[HSE06@PBE] ordered Ge0.5Si0.5O2 (space group C2), -3% axial strain in the [001] direction: computed min. direct gap = 6.226 eV
[PBE0] zinc-blende CdSe (space group F-43m), +0.5% uniaxial strain along [110]: computed min. direct gap = 2.026 eV [measured: unstrained CdSe (sphalerite, F-43m): band gap 1.7 eV (300 K, direct)]